DFT results

The reaction Hf(NEtMe)4 → Hf(NEtMe)3* + NEtMe* (Hf(NEtMe)4 = tetrakis(ethylmethylamido)hafnium) on clean Mo(110) surface (1.12 nm² surface unit cell) was studied in r2SCAN+rVV10 (remark: an unconfirmed saddle; crowded by its periodic images), where its Hf–N separation at the saddle point for the bond that breaks equals 2.81 Å and its lower bound on the magnitude of the imaginary vibrational frequency at the transition state equals 24 1/cm.